First-principles data

V6AlSb (Pm-3, no. 200), with the lattice vectors of V6AlAs by DFT (PBE) -> mean nearest-neighbour distance 2.380 Å, average nearest-neighbor distance at the 12-coordinate Sb site 2.697 Å
InGaO3 (R-3, no. 148), -1.6% biaxial strain parallel to (0001) by HSE06@PBE -> calculated electronic band gap 3.4 eV; vs lab value: unstrained InGaO3 (β-Ga2O3 type, C2/m): band gap = 3.3 eV (approximate)